Calculated properties

r²SCAN gives rock-salt YN (Fm-3m, cubic) a theoretical band gap of 0.60 eV. In experiments on it, the band gap is 1.5 eV.
HSE06 gives cubic AlRe4W (F-43m, cubic) a theoretical band gap of 0.00 eV.
WC predicts that orthorhombic KO (Cmce, orthorhombic) has a theoretical band gap of 2.65 eV.
r²SCAN gives tetragonal Rh2LaSi2O (I4/mmm, tetragonal) a theoretical band gap of 0.00 eV.